Computed values

RbLaBe4N4 in #125
functional: r²SCAN
net moment: 0.00 μB per atom

Ca2NH in #227
functional: r²SCAN
net moment: 0.00 μB per atom

Cs2Li3InO4 in #134
functional: r²SCAN
net moment: 0.00 μB per atom

Pd5TlP in #123
functional: r²SCAN
net moment: 0.00 μB per atom

LaCuSi in #109
functional: r²SCAN
net moment: 0.00 μB per atom

Cd2P2O7 in #92
functional: r²SCAN
net moment: 0.00 μB per atom

KNa3WO5 in P-1
functional: r²SCAN
net moment: 0.00 μB per atom

orthorhombic PdGe
functional: r²SCAN
net moment: 0.00 μB per atom

Na2BaSiTe4 in #121
functional: r2SCAN+rVV10
net moment: 0.00 μB per atom

antifluorite Li2Po
functional: r²SCAN
net moment: 0.00 μB per atom

half-Heusler MnIrSn
functional: r²SCAN
net moment: 0.00 μB per atom

RbCuTe in #194
functional: r2SCAN+rVV10
net moment: 0.00 μB per atom